According to LDA, Ti3Se4 (P63/m) has a density of states within about 0.4 eV of the Fermi energy of 0.562 states/eV per atom.